First-principles data

According to DFT-r2SCAN, Al at the Cu(001)/TiN(001) coincidence interface (interfacial solute density of one atom per 0.83 nm², 13:9 surface cells in coincidence at 33.7°, TiN side strained by 1.5% and 1.5%) (remark: not checked against measurements; an idealized interface, with no sites tried inside the TiN) has an E_seg^FS, solute from a bulk substitutional site in Cu to the TiN fracture surface (negative = binding) of 1.69 eV.